Simulation summary

Task: estimate the r2SCAN+U result for SrFeSe2O8 (P-1).
Answer: elastic stiffness C24 11.0 GPa, elastic stiffness C25 -2.5 GPa, elastic stiffness C26 1.4 GPa, elastic stiffness C34 -0.2 GPa, elastic stiffness C35 -0.2 GPa and elastic stiffness C36 0.4 GPa

Task: estimate the DFT (r2SCAN) result for LuNi2Si2 (I4/mmm).
Answer: plasma frequency ωp 5.16 eV, √⟨v_F²⟩ 4.79 ×10⁵ m/s, product of electrical resistivity ρ and carrier mean free path λ 9.76 ×10⁻¹⁶ Ω m², minimum plasma frequency 4.64 eV, max. plasma freq. 6.06 eV and best-axis ρλ 7.47 ×10⁻¹⁶ Ω m²